{"compound": "BaCuSb", "space_group": "P63/mmc", "method": "r2SCAN", "net magnetization [μB/atom]": 0.00}
{"compound": "YOI", "space_group": "R3̄m", "method": "HSE06+D3", "net magnetization [μB/atom]": 0.00}
{"compound": "HoBi₂O₄Br", "space_group": "P4/mmm", "method": "PBE", "remark": "4f moments left out", "net magnetization [μB/atom]": 0.00}
{"compound": "NdO(OH)", "space_group": "P21/m", "method": "r2SCAN", "remark": "4f moments left out", "net magnetization [μB/atom]": 0.00}
{"compound": "BaCuFeS₃", "space_group": "C2/m", "method": "r2SCAN", "net magnetization [μB/atom]": 0.00}
{"compound": "Cs₃SbS₂F₄", "space_group": "P3m1", "method": "r2SCAN+rVV10", "net magnetization [μB/atom]": 0.00}
{"compound": "LiYPdSn", "space_group": "F4̄3m", "method": "HSE06", "net magnetization [μB/atom]": 0.00}
{"compound": "monoclinic HfO₂", "space_group": "P2₁/c", "method": "r2SCANh", "net magnetization [μB/atom]": 0.00}
{"compound": "KCuMnS₂", "space_group": "Imma", "method": "PBE", "net magnetization [μB/atom]": 0.00}
{"compound": "TaOsSi", "space_group": "P-62m", "method": "r2SCAN", "net magnetization [μB/atom]": 0.00}
{"compound": "Ho₂NBr₃", "space_group": "C2/m", "method": "optB86b-vdW", "remark": "4f moments left out", "net magnetization [μB/atom]": 0.00}
{"compound": "AlB₃O₆", "space_group": "P1̄", "method": "r2SCAN", "net magnetization [μB/atom]": 0.00}
{"compound": "AuPS₄", "space_group": "C2/c", "method": "r2SCAN", "net magnetization [μB/atom]": 0.00}
{"compound": "Ni3Al6Si", "space_group": "R-3m", "method": "r2SCAN", "net magnetization [μB/atom]": 0.00}
{"compound": "CeRu₅Al₄", "space_group": "R3̄m", "method": "r2SCAN", "net magnetization [μB/atom]": 0.00}
{"compound": "SnO", "space_group": "Pbca", "method": "PBE", "net magnetization [μB/atom]": 0.00}
{"compound": "Ti₃Ru₄As", "space_group": "P4/mmm", "method": "r2SCAN", "net magnetization [μB/atom]": 0.00}
{"compound": "PbLaO₂(NO₃)", "space_group": "Cm", "method": "vdW-DF-cx", "net magnetization [μB/atom]": 0.00}
{"compound": "filled skutterudite LaRh₄P₁₂", "method": "PBE", "net magnetization [μB/atom]": 0.00}
{"compound": "KFe₂Mo₂O₁₀H₃", "space_group": "C2/m", "method": "r2SCAN+U", "net magnetization [μB/atom]": 0.00}
{"compound": "MnFeAsO₆", "space_group": "P4̄2₁m", "method": "r2SCAN", "net magnetization [μB/atom]": 0.00}
{"compound": "SO₃", "space_group": "Cc", "method": "r2SCAN", "net magnetization [μB/atom]": 0.00}
{"compound": "SOF2", "space_group": "P21", "method": "r2SCAN+rVV10", "net magnetization [μB/atom]": 0.00}
{"compound": "Sc2Hf2Os3Pt", "space_group": "P4/mmm", "method": "r2SCAN", "net magnetization [μB/atom]": 0.00}
{"compound": "TiNbFe₃Al", "space_group": "P6₃mc", "method": "r2SCAN", "net magnetization [μB/atom]": 0.69}
{"compound": "LiBeBN₂", "space_group": "Cmme", "method": "r2SCAN+rVV10", "net magnetization [μB/atom]": 0.00}
{"compound": "CaTiN₂", "space_group": "P2/c", "method": "r2SCAN", "net magnetization [μB/atom]": 0.00}
{"compound": "MnCrO₄", "space_group": "Cmcm", "method": "PBE+U", "net magnetization [μB/atom]": 0.83, "lab value": "Mn0.5Cr0.5O2 (alloy, orthorhombically distorted rutile, CaCl2 type, Pnnm): saturation moment per atom = 0.107 μB"}
{"compound": "Cs₄CoH₆", "space_group": "Im3̄m", "method": "r2SCAN+rVV10", "net magnetization [μB/atom]": 0.00}
{"compound": "ordered Zr₀.₅Ti₀.₅", "space_group": "P6/mmm", "method": "r2SCAN", "net magnetization [μB/atom]": 0.00}
{"compound": "LaNi₂Si", "space_group": "R3̄m", "method": "PBE", "net magnetization [μB/atom]": 0.00}
{"compound": "LiLaGdSbTe₂", "space_group": "Cmcm", "method": "r2SCAN", "net magnetization [μB/atom]": 0.00}